Simulation summary

The reaction Si-H + H2 → Si-H + H2 of one molecule with one Si-H bond in hydrogenated amorphous silicon carbonitride (SiCN:H) with 39% H (modelled as Si36N22C28H54) (at one 1.48 Å bond picked as typical, with the attacked Si bonded to 1 H, 1 N and 2 C, and the leaving H to 1 Si) was studied in PBE0-D3(BJ) on r2SCAN+rVV10 geometries (remark: the glass is a bond-switching model), where its calculated band gap E$_{g}$ at Γ of the pristine host (no molecule present) equals 5.46 eV, its calculated cell bandgap at the Γ point with the molecule adjacent, prior to reaction equals 5.49 eV, its calculated zone-centre energy gap of the cell at the reaction's saddle point equals 5.29 eV and its calculated zone-centre energy gap of the cell at the product geometry equals 5.47 eV.